We ran HSE06 hybrid DFT on a nearest-neighbor C$_{Si}$–Ga$_{Si}$ pair in 4H-SiC (4H polytype, charge 0, spin 1/2, on the hexagonal site of Si and the quasi-cubic site of Si, about Cs symmetry, nucleus: C with 4 Si at 1.88 to 1.89 Å, 2.97 Å from the atom with the most spin, mean of 2 alike) and found that its A(¹³C) principal value (smallest in magnitude) is 1.55 MHz, its middle principal component of the carbon-13 HFC tensor (ordered by magnitude) is 1.87 MHz, its largest-magnitude principal value of the ¹³C hyperfine tensor is 21.4 MHz and its core-polarization contribution to the ¹³C isotropic hyperfine coupling constant is -7.37 MHz.